DFT results

With r2SCAN+rVV10//rev-vdW-DF2, we obtain for Al(CH3) adsorbed on Ni(111) (remark: the same calculation in rev-vdW-DF2 missed its lab check) an E_form (ref. Al(s), CH4(g), H2(g)) of -0.79 eV. With HSE06 (relaxed in HSE06), we obtain for an O vacancy occupied by two H in amorphous In-Zn oxide with In:Zn = 2:1 (site-averaged value) (remark: a learned potential made the glass; not checked against measurements; in r2SCAN it would probably ionise first at some sites) a minimum single-hop migration barrier of H among metal sites, q = 0 of 0.92 eV. With r2SCAN+rVV10//rev-vdW-DF2, we obtain for CCHCCHCH(C)O/Ru(10-15) (remark: the same calculation in rev-vdW-DF2 missed its lab check) an energy of formation from CH4(g), H2O(g) and H2(g) of 6.61 eV. Calculations on interstitial Cl in YSi (Cmcm) with GGA-PBEsol (remark: not checked against measurements) yield an E_f − E_f,min for Cl sites, Y-rich limit bounded by zero native defect formation energy of 2.85 eV, an E_f − E_f,min for Cl sites, Si-rich limit bounded by zero native defect formation energy of 0.31 eV and an E_f − E_f,min for Cl sites at mid-range chemical potentials of 1.05 eV. With HSE06 ΔSCF on r2SCAN geometries, we obtain for an O atom (of a hydroxyl; neighbours Zn at 1.99 Å (which has 5 O), Zn at 2.00 Å (5 O), Ga at 2.21 Å (5 O); H at 0.989 Å; 0.99 Å from the defect) at interstitial H (charge -1; as a hydroxyl; nearest metals Zn at 2.4 Å, Zn at 2.4 Å, Zn at 2.6 Å, Ga at 2.7 Å and Ga at 2.8 Å) in amorphous In-Ga-Zn oxide (In:Ga:Zn = 1:3:6) (remark: a learned potential made the glass; metals trap two of the electrons, and in HSE06 such forms are almost never as stable as charge +1; includes a lasting rearrangement of the glass; without the cell's charged background, about 0.2 eV higher per unit of positive charge) an O 1s BE shift vs. mean O BE of the defect-free film of 0.45 eV. Calculations on an In atom (bonded to 6 O; 3.00 Å from the defect) at interstitial H (charge -1; as a hydroxyl; nearest metals In at 2.4 Å, Zn at 2.5 Å, Zn at 2.6 Å, Zn at 2.8 Å and Zn at 2.9 Å) in amorphous In-Zn-O with In:Zn = 1:3 with r2SCAN meta-GGA (remark: such values missed their lab check, which had only other elements; a learned potential made the glass; it may ionize in a larger cell; metals trap two of the electrons, and in HSE06 such forms are almost never as stable as charge +1; includes a lasting rearrangement of the glass) yield an indium-115 quadrupolar coupling C_Q of 172 MHz and an electric field gradient asymmetry parameter of 0.22. With r2SCAN meta-GGA, we obtain for Sr substituting for Ga (Sr_Ga) in wurtzite GaN (No. 186) (total magnetic moment 1 μB for q = 0 and 0 μB for q = -1) (remark: such energies were too low in their lab check) a vertical emission energy for radiative capture of an electron by the defect in charge state 0 of 1.54 eV, an E_opt (vertical), electron photoionization to the conduction band from charge -1 of 2.27 eV, an E_em^vert (h⁺ capture, initial q = -1) of 0.09 eV and a vertical photoionization energy for hole emission from charge state 0 of 0.82 eV. With GGA-PBEsol, we obtain for the band of the bend of SiH bonded to Ge and two Si (2 modes per cell) at the reacting site after the step GeH4(g) → GeH3* + H* (at the two atoms of one dimer (bare Si and bare Ge)) on Si (001) (2×1 phase, H-capped elsewhere) (cell area 2.4 nm²) (remark: not checked against measurements; the product may have lower forms; rough, from few k-points) an IR intensity per cell summed over both in-plane directions of 610 km/mol. Calculations on the aqueous equilibrium [MoO3(OH)]⁻ + C3H6O3 ⇌ [MoO2(C3H4O3)(OH)(H2O)]⁻ (ligand, in any protonation state: L-lactate) with r2SCAN-D4/SMD//B3LYP-D4 with 12 explicit outer waters (remark: not checked against measurements, and ωB97M-V/SMD's mean absolute error on binding constants is 1.8 log units) yield a log K at 25 °C of 3.1. Calculations on gaseous WO2I (name: iododioxotungsten) with ωB97X-D3(BJ) yield a zero point energy (ZPE) of 0.178 eV. With DD-PBE0 on HSE06 geometries, we obtain for a missing La atom (v_La) in hexagonal La2O3 (No. 164) (charge 0, spin 1/2, about C1 symmetry, nucleus: La with 7 O at 2.27 to 2.86 Å, 3.35 Å from the atom with the most spin) (remark: a lower, rearranged state exists; the state is in doubt) a Voronoi atomic spin population ρ of 0.004 electrons. Calculations on gaseous SiF3(Me-amd) (name: (N,N'-dimethylacetamidinato)trifluorosilane) with binary-encounter-Bethe (BEB) theory on Hartree-Fock orbitals with an ωB97M-V threshold (remark: not checked against measurements) yield a maximum total EI cross section of 17.4 Å² and an electron energy at which the ionization cross section peaks of 93 eV.